Computed values

[r²SCAN+rVV10] DyBiSbAsSe6 (#11): formation energy = -0.72 eV atom⁻¹
[optB86b-vdW] LiAl5 (Cmcm): formation energy = -0.04 eV atom⁻¹
[HSE06] MgCd2ZnSb4 (#7): formation energy = -0.16 eV atom⁻¹
[r²SCAN+rVV10] InSb3Te6 (#11): formation energy = -0.13 eV atom⁻¹
[r2SCAN] Na3Au5S4 (#37): formation energy = -0.62 eV atom⁻¹
[r2SCAN] LiMnAu6 (#225): formation energy = -0.28 eV atom⁻¹
[r²SCAN0] Y2W3O12 (#2): formation energy = -2.79 eV atom⁻¹ [observed: Y2W3O12 (Pbcn): formation enthalpy -4740 kJ/mol]
[r2SCAN] RaPb (#63): formation energy = -0.67 eV atom⁻¹
[r²SCAN+rVV10] Ba4Al4Si3As (#187): formation energy = -0.55 eV atom⁻¹
[HSE06] CaSnSe2 (#166): formation energy = -1.26 eV atom⁻¹
[r²SCAN+rVV10] AlZrTe (#129): formation energy = -0.70 eV atom⁻¹
[HSE06] NaGa4N4H (#156): formation energy = -0.46 eV atom⁻¹